Formula  System  Theory  Remark  Result
near-interfacial O_i defect in an a-HfO2/a-SiO2 stack  5.0 Å deep in a-SiO2 from interface 1, 1 O + 1 Si bonded in charge state 0, 2 Si bonded in charge state -2  HSE06  one site in one model; this method missed its lab check  transition level above valence band of amorphous HfO2 (0/-2) 3.52 eV; transition level below conduction band of amorphous HfO2 (0/-2) 2.04 eV; transition level above valence band of amorphous SiO2 (0/-2) 4.29 eV; transition level below conduction band of amorphous SiO2 (0/-2) 3.19 eV
interstitial O near the interface of amorphous HfO2 on amorphous Al2O3  0.9 Å into the amorphous HfO2 from interface 1, bonded to 1 Hf + 1 O at charge +2, bonded to 2 Al + 1 Hf at charge -2  r²SCAN  one site in one model; the glass itself may hold the carrier; includes a wider rearrangement of the stack; not converged with the cell's size; its depth differs with its charge; the same calculation in HSE06 missed its lab check  transition level above valence band of amorphous HfO2 (0/-2) 0.81 eV